formula  system  functional  remark  core-level Rh 3d5/2 binding energy (from the Fermi level, calibrated to one measured line) [eV]  core-level Rh 3d5/2 binding-energy shift (relative to the substrate's own line) [eV]
clean Rh(111)  surface Rh atom (bonded to H and 9 Rh, and to C of the adsorbate; 0.3 Å above the adsorbate-free surface's top heavy atom) beside the adsorbed product of the step C5H5* → C5H4* + H* (earlier: Cp is adsorbed alone), adsorbed at a surface density of 1.01 × 10¹⁴ per cm²  RPBE ΔSCF on r²SCAN+rVV10 geometries  its lab check passed, but had no case like this; the product may have lower forms  307.21  -0.01